DFT results

According to r²SCAN+rVV10, a top Ca atom (originally bonded to 5 O) carrying 2 HCOO (the surface has 2 H on its O atoms) on clean CaO(100) slab (1.37 nm² cell) (remark: a state may be metastable) has an atomic charge of Ca from Bader analysis of 1.57 e, an overall QTAIM (Bader) charge of the ligands of -1.73 e, a Ca atom outward displacement of 0.32 Å, a shortest surface bond of the Ca atom of 2.30 Å and a number of bonds still linking the Ca atom to the surface of 5.

According to r2SCAN, Ca on Ga's site in Ga7AlAs8 (F-43m) (an ordered alloy, on the 24g site with 4 As neighbours at a mean 2.46 Å) has a QTAIM charge of the Ca atom with the defect in the 0 charge state of 1.41 e and a QTAIM charge of the Ca atom with the defect in the -1 charge state of 1.39 e.